crystal & case & functional & remark & energy barrier measured from the isolated adsorbed reactants [eV] \\
\hline
the reaction CH3C(C)C(C)CH2* + O* → CH3C(C)C(C)CH* + OH* on Ru(10-11) & - & r2SCAN+rVV10//rev-vdW-DF2 & the same calculation in rev-vdW-DF2 missed its lab check & 1.84 \\
elementary step H2* + O* ⟶ OH* + H* on O-precovered Mo(110) at 10.7 O per nm² & supercell area of 1.12 nm² & RPBE//rev-vdW-DF2 & the layer has a lower arrangement that the search missed; the layer rearranges into a higher form than its reference, and a lower one may exist & 1.51 \\
reaction Rh(acac)(cod)* + O* → Rh(CH3C(O)CHC(CH2)O)(cod)* + OH* on Rh(111) & acac: acetylacetonate, cod: 1,5-cyclooctadiene & optB88-vdW//rev-vdW-DF2 & the same calculation in rev-vdW-DF2 missed its lab check & 1.05 \\